a-InGaZnO (In:Ga:Zn = 1:4:1), O atom (bonded to 3 Ga and 1 Zn at 1.87 to 2.17 Å), melt-quench model no. 7, without defects by DFT (r2SCAN) (remark: such values missed their lab check; a learned potential made the glass) → oxygen-17 quadrupolar coupling C_Q -3.04 MHz, ηQ 0.52
wurtzite AlN in #186, complex of a substitutional C impurity at the N site and a substitutional Sc impurity at the Al site, S = 1/2 center, net charge 0, symmetry ~C3v by r2SCAN on HSE06 geometries → integrated spin density summed over all Al sites 0.03 electrons, integrated spin density summed over all C sites 0.67 electrons, integrated spin density summed over all N sites 0.16 electrons, integrated spin density summed over all Sc sites 0.14 electrons
molybdenite (MoS2) in #194, complex of a substitutional F impurity at the S site and a substitutional O impurity at the S site, 2H polytype, at the measured lattice, charge +1, C3v symmetry, local vibrational mode: the highest of 3, shared by the defect's F and O by DFT (r2SCAN) → fraction of the mode's kinetic energy localized on the defect's O atom 0.75, fraction of the mode's kinetic energy localized on the defect's F atom 0.18, kinetic energy distribution (KED) fraction for one molybdenum atom 2.04 Å from the defect's oxygen 0.02, angle between the c axis and the displacement of the defect O atom 0 degrees
amorphous In-Zn-O with In:Zn = 2:1, O atom (neighbours Zn at 2.03 Å (which has 4 O), In at 2.14 Å (5 O), In at 2.25 Å (6 O), In at 2.29 Å (6 O); 2.67 Å from the defect) at an O vacancy (charge 0; the missing O was bonded to 3 In and 1 Zn; nearest metals In at 1.7 Å, In at 2.2 Å, Zn at 2.3 Å, In at 2.7 Å and Zn at 3.4 Å), broadened by 1 eV, energy scale aligned to the experimental peak of ZnO by LAK with a full core hole on r2SCAN geometries (remark: such values missed their lab check; a learned potential made the glass; it may ionize in a larger cell) → O K-edge absorption threshold (taken at a cross-section of 0.25 Mb) 531.62 eV, center of gravity of the O K-edge absorption from 528 to 548 eV 538.03 eV, location of the 1st of 2 maxima in the O K-edge absorption cross-section 533.3 eV, E_peak (O K-edge XAS, 2nd of 2 peaks) 537.7 eV
alpha-Al2O3 in #167, substitutional Os impurity at the Al site, charge +2, spin 3/2, about C3 symmetry, nucleus: Al with 6 O at 1.84 to 1.98 Å, 3.52 Å from the atom with the most spin, mean of 3 alike by DD-PBE0 on HSE06 geometries → atomic spin population (Voronoi partitioning) 0.003 electrons
a-InGaZnO (In:Ga:Zn = 3:1:1), In atom (bonded to 5 O; 3.69 Å from the defect) at an O vacancy holding one H (charge -1; as H on metal; the missing O was bonded to 2 In and 2 Zn; nearest metals Zn at 1.9 Å, In at 2.2 Å, In at 2.3 Å, Zn at 2.3 Å and Zn at 3.0 Å) by HSE06 on r2SCAN geometries (remark: such values missed their lab check, which had only other elements; a learned potential made the glass; it may ionize in a larger cell; metals trap two of the electrons, and in HSE06 such forms are almost never as stable as charge +1) → quadrupole coupling constant C_Q of ¹¹⁵In 157 MHz
AlNi3 in #221, V_Al–P complex, P neighboring 12 Ni, incl. Al vacancy formation, μ_P from PH3 with H2 as product, μ_Al from pure Al by DFT (r2SCAN) (remark: not checked against measurements; run without spin, though r2SCAN would give the crystal moments) → E_sol (no ZPE) 0.54 eV, dissolution energy including zero-point vibrational energy 0.33 eV
baddeleyite-type HfO2, complex of a substitutional S impurity at the O site and a substitutional Ta impurity at the Hf site, charge 0, spin 1/2, on the O site with 3 Hf at a mean 2.08 Å, about C1 symmetry, nucleus: S with 1 Ta at 2.32 Å, 2 Hf at 2.38 to 2.53 Å and 1 O at 2.66 Å, part of the defect, 2.32 Å from the atom with the most spin by DD-PBE0 on HSE06 geometries → atomic spin population (Voronoi partitioning) 0.032 electrons
amorphous In-Ga-O with In:Ga = 1:2, O atom (bonded to 2 In and 1 Ga at 1.89 to 2.13 Å), melt-quench model no. 5, without defects by DFT (r2SCAN) (remark: such values missed their lab check; a learned potential made the glass) → oxygen-17 quadrupolar coupling C_Q 4.27 MHz, ηQ 0.12
product complex of the gas-phase protonolysis Ta(N(CH3)2)5 + H2O2 → Ta(N(CH3)2)4(OOH) + HN(CH3)2, singlet state by ωB97X-D3(BJ) → H–N separation for the bond created by the reaction 1.02 Å, H-N Mayer bond order (bond formed by the reaction) 0.93
cubic GaAs, complex of a substitutional N impurity at the As site and a vacancy on the As sublattice, charge +1, C1 symmetry, local vibrational mode: the 2nd highest of 3 by DFT (r2SCAN) (remark: the cell may be too small) → fraction of the mode's kinetic energy localized on the defect's N atom 0.94, angular deviation from ⟨110⟩ of the motion of the nitrogen atom in the defect 2 degrees
an O vacancy holding one H in amorphous In-Ga-Sn-Zn oxide (In:Ga:Sn:Zn = 2:1:1:2) by hybrid DFT (HSE06) (remark: a learned potential made the glass; not checked against measurements; in r2SCAN it would probably ionise first at some sites) → σ(Em,min) over sites, metal-bound H → OH, q = +1 0.31 eV
amorphous In-Ga-O with In:Ga = 2:1, O atom (of a hydroxyl; neighbours In at 2.11 Å (which has 5 O), In at 2.25 Å (5 O), In at 2.31 Å (6 O); H at 0.989 Å; 0.99 Å from the defect) at interstitial H (charge +1; as a hydroxyl; nearest metals In at 2.5 Å, In at 2.6 Å, Ga at 2.6 Å, In at 2.6 Å and In at 2.7 Å) by r2SCAN with a full core hole (remark: such values missed their lab check; a learned potential made the glass) → O K-edge NEXAFS onset shift referenced to the same atom without the defect 2.19 eV, O K-edge XANES centroid shift (same atom, with defect minus without) 0.78 eV
first TS of the aqueous TaO(OH)2-OTaO(OH)2 + HF reaction (Ta-O bond breaking, cluster model of Ta2O5), 3 further explicit waters, etchant at 1 mol/L, a path on which the metal first binds the new group; at this point: Ta-F forms by B3LYP-D4/C-PCM → magnitude of the imaginary frequency ν‡ 87 cm^-1
Pb adatom on free-standing 1L 1H-TaS2 with one top-face S atom exchanged for O by rev-vdW-DF2 (remark: not checked against measurements) → through-sheet diffusion barrier from above, starting at the landing site 5.10 eV, energy barrier for penetration through the sheet from below, measured from the landing site 5.06 eV
the product complex of the gas-phase ligand exchange GeH4 + Al(N(CH3)2)3 → GeH3N(CH3)2 + AlH(N(CH3)2)2, singlet by r2SCAN-D4//ωB97X-D3(BJ) (remark: not checked against measurements) → relative enthalpy at 298 K (vs. separated reactants) -22.6 kJ mol⁻¹